{"compound": "O interstitial near the amorphous Al2O3/amorphous InGaZn4O7 interface", "system": "0.3 Å inside a-Al2O3 from interface 2, Al coordination number 3 (q = 0) and 3 (q = -2)", "method": "hybrid DFT (HSE06)", "remark": "one site in one model; a metastable level; the defect moves or rebonds away from this site; not converged with the cell's size; this method missed its lab check", "Franck–Condon (vertical) transition level from charge -1 to -2, above Ev of a-InGaZn4O7 [eV]": 3.17, "relaxation energy after the vertical transition from charge -1 to -2 [eV]": 1.76, "total mass-weighted displacement, -1/-2 [amu^½ Å]": 3.7}
{"compound": "interstitial In near the interface of amorphous HfO2 on amorphous InGaZn4O7", "system": "0.4 Å into the amorphous HfO2 from interface 1, bonded to 4 O at charge +3, bonded to 3 O at charge +1", "method": "hybrid DFT (HSE06)", "remark": "one site in one model; one charge is only metastable; includes a wider rearrangement of the stack; the defect moves or rebonds away from this site; not converged with the cell's size; its depth differs with its charge; this method missed its lab check; includes rebonding", "Franck–Condon (vertical) transition level from charge +2 to +3, above Ev of a-InGaZn4O7 [eV]": 1.58, "relaxation energy after the vertical transition from charge +2 to +3 [eV]": 2.35, "total mass-weighted displacement, +3/+2 [amu^½ Å]": 71.9}